Calculated properties

Task: estimate the ωB97M-V//r2SCAN+rVV10 result for B2H6 adsorbed on amorphous HfO2 with 6.7 OH per nm² (1.19 nm² cell) (remark: not checked against measurements; one patch of a glass that a learned potential made).
Answer: adsorption energy of the intact molecule, negative when bound -0.63 eV

Q: What does scalar-relativistic r2SCAN give for an isolated pair of neutral Mg and Sn atoms (lowest electronic state found, positive if the Sn end is positive)?
A: The μ at 1.8 Å separation is -1.67 D, the μ at 2 Å separation is -2.16 D, the μ at 2.2 Å separation is -2.54 D and the μ at 2.4 Å separation is -2.81 D.

Task: estimate the r2SCAN result for S trapped at a vacancy of Ti in TiN [Fm-3m] (S next to 2 N, including the vacancy's formation, S taken from S2 gas, removed Ti referred to the pure element) (remark: not checked against measurements).
Answer: heat of solution without zero-point correction 7.68 eV and E_sol (with ZPE) 7.73 eV

Q: What does transition-state theory with Eckart tunneling on ωB97M-V//ωB97X-D3(BJ) (ωB97X-V for some structures) give for the gas-phase silylation MoCl5 + SiH2Cl2 → Mo(SiHCl2)Cl4 + HCl (remark: not checked against measurements)?
A: The log₁₀ of the rate coefficient in cm³ molecule⁻¹ s⁻¹ at 100 °C in the high-pressure limit is -28.1, the log₁₀ of the rate coefficient in cm³ molecule⁻¹ s⁻¹ at 200 °C in the high-pressure limit is -25.3, the log₁₀ of the rate coefficient in cm³ molecule⁻¹ s⁻¹ at 300 °C in the high-pressure limit is -23.5 and the log₁₀ of the rate coefficient in cm³ molecule⁻¹ s⁻¹ at 400 °C in the high-pressure limit is -22.2.

Task: estimate the transition-state theory on optB88-vdW//r2SCAN+rVV10 result for the reaction [C6H17N2Si]* + Mo(MeCp)(CO)2(NO) → [C6H17N2Si]Mo(MeCp)(CO)(NO)* + CO (Mo(MeCp)(CO)2(NO) = dicarbonyl(methylcyclopentadienyl)(nitrosyl)molybdenum) at a full inhibitor layer of bis(dimethylamino)dimethylsilane (bound by SiMe2(NMe2)2 → SiC6H17N2* + ½ H2; 2.0 per nm²) on bare (110) face of molybdenum (1.54 nm² periodic slab, gas held at 10 Pa) (remark: not checked against measurements; an unconfirmed saddle; with estimated vibrations).
Answer: log10[k(250 °C)/s⁻¹] for the adsorbed precursor state reacting -11.8

Q: What does HSE06 on r2SCAN geometries give for an In atom (bonded to 6 O; 3.84 Å from the defect) at an O vacancy holding one H (charge +1; as H on metal; the missing O was bonded to 2 In, 1 Ga and 1 Zn; nearest metals Ga at 1.8 Å, Zn at 2.0 Å, In at 2.5 Å, In at 3.1 Å and In at 3.7 Å) in a-InGaZnO4 at a low density of 5.24 g/cm³ (remark: such values missed their lab check, which had only other elements; a learned potential made the glass; the sign means little, as η is near 1)?
A: The C_Q (e²qQ/h) of ¹¹⁵In is 230 MHz.

Task: estimate the r2SCAN result for a Si-for-B substitution (SiB) in cubic BN (charge +1, atom: N with 3 B at 1.57 Å and 1 Si at 1.68 Å, 1.7 Å from the defect).
Answer: ground-state Bader charge of N -2.25 e and defect-induced change in the Bader charge on nitrogen -0.06 e

Task: estimate the PW6B95-D3(BJ)//ωB97X-D3(BJ) result for the gas-phase insertion IrCl3 + SiH2 → Ir(SiH2Cl)Cl2 (remark: the same calculation in ωB97M-V missed its lab check on transition metals' reaction enthalpies; strong spin-orbit coupling is left out).
Answer: enthalpy of reaction at 298 K -411.7 kJ/mol